When Mo(100) with one Mo atom 3.0 Å below the surface replaced by Rh is calculated with rev-vdW-DF2, the height of Rh above the clean surface's top atoms is -3.04 Å, the displacement of Rh from the lattice site is 0.02 Å, the distance from Rh to the nearest Mo is 2.73 Å, the Bader charge of Rh is -0.82 e and the largest displacement of a host atom is 0.20 Å.